Calculated properties

Formula & System & Theory & Remark & Result \\
\hline
(100)-(2×1) Si0.5Ge0.5 with one H on each dimer atom & etch step (*Ge)(*Si)SiF2 + HF(g) → (*Si)SiF3 + *GeH (HF breaking the Si-Ge back bond; once the site has reacted with 1 HF), initial coordination shell of one Si at the site: 2 F at 1.60 and 1.60 Å, 1 Si at 2.35 Å, 1 Ge at 2.38 Å, supercell area 1.22 nm² & ωB97M-V//r2SCAN+rVV10 & not checked against measurements; one random arrangement of the alloy & ΔE_ads before reaction (negative if bound) -0.17 eV; ΔE from the separated reactants to the product -1.13 eV \\
Ge(111) surface covered with adsorbed hydrogen & reaction Si2H6(g) + H* → Si2H5* + H2(g) (exchange with a surface group; the molecule's Si atom gives one of its own H atoms to the leaving group, and takes the surface's) at a surface Ge atom, cell cross-section 1.25 nm² parallel to the surface & HSE06-D3(BJ)//r2SCAN+rVV10 & not checked against measurements & adsorption energy of the reactant before it reacts (negative values mean binding) -0.34 eV; reaction energy after desorption of the gaseous product, relative to the separated reactants -0.60 eV; E(adsorbed products) − E(separated reactants), before desorption -0.66 eV; E_des (product) 0.06 eV \\
I-Si(100) surface (2×1, 1 I on each dimer atom) & etch step (*Si)2(*SiI)SiI + HI(g) → (*Si)(*SiI)SiI2 + *SiH (HI breaking the Si-Si back bond), computational cell spanning 1.18 nm² in the surface plane & rev-vdW-DF2//r2SCAN+rVV10 & not checked against measurements; includes the strain of a crowded layer & ΔE_ads prior to reaction (< 0 when bound) -0.24 eV; reaction energy ΔE_r (product relative to isolated reactants) 1.14 eV \\
α-cristobalite SiO2(101) with 4.9 single silanols per nm² & reaction O-H* + P(NMe2)3 → O-P(NMe2)2* + HNMe2 (first ligand exchange), 1.63 nm² cell & ωB97M-V//r2SCAN+rVV10 with a CCSD(T) cluster correction & not checked against measurements & adsorption energy of the reactant before it reacts (negative values mean binding) -0.93 eV; reaction energy after desorption of the gaseous product, relative to the separated reactants -0.85 eV; E(adsorbed products) − E(separated reactants), before desorption -1.04 eV; E_des (product) 0.19 eV \\